Simulation summary

| Crystal | Space group | Case | Theory | Remark | Lattice thermal conductivity at 300 K for a defect concentration of 1 × 10¹⁷ cm⁻³ [W/mK] | Lattice thermal conductivity (LTC) with 1 × 10^18 defects/cm^3 at T = 300 K [W/mK] | kL (300 K, defect conc. 1e19 cm⁻³) [W/mK] | κph (T = 300 K, N_def = 1 × 10²⁰ cm⁻³) [W/mK] |
|---|---|---|---|---|---|---|---|---|
| 4H-SiC | P63mc | W(Si), 4H, Si(k) site, q = +2, free-carrier scattering neglected, directionally averaged | HSE06 (partly with r²SCAN force constants) + T-matrix and Boltzmann transport | the same calculation in r2SCAN missed its lab check on dopants that give free carriers; the defect's scattering is probably a little low; from a small supercell, whose images affect the defect strongly | 462 | 413 | 295 | 130 |